Computed values

RbPSe<sub>6</sub> [Pca2<sub>1</sub>] was studied in HSE06+D3, where its formation energy from the elements equals -0.41 eV atom⁻¹.